Calculated properties

rev-vdW-DF2 predicts that Ba8Bi3C6H6Te3I4F15 (P3, trigonal) has an E_f of -2.16 eV per atom.
DFT (r2SCAN) gives MgO6Sn2Sr (R3, rhombohedral) an E_f of -2.34 eV per atom.